Crystal & Case & Theory & Remark & Band position (harmonic approximation) [1/cm] \\
\hline
a-SiO$_{2}$ with 4.1 surface OH sites per nm² & band of the O-H stretch of hydrogen-bonded OH bonded to Hf and Si (one mode per cell) at the reacting site before the step O-H* + O-HfI3* → (O)2HfI2* + HI (earlier: HfI4 binds at O-H and loses I as HI), 1.5 nm² cell & rev-vdW-DF2 & such values missed their lab check in r2SCAN+rVV10; one small patch, and a learned potential made the glass & 3272 \\